B3LYP-D4/C-PCM with no outer waters predicts that the [Zn(N₂H₄)(H₂O)₅]²⁺ complex in water (octahedral, singlet, ligand bound by 1 amine N; ligand, in any protonation state: hydrazine) has a d(Zn–N_amine) of 2.131 angstrom, a shortest Zn–O(water) distance of 2.128 angstrom and a longest Zn–OH2 bond length of 2.163 angstrom.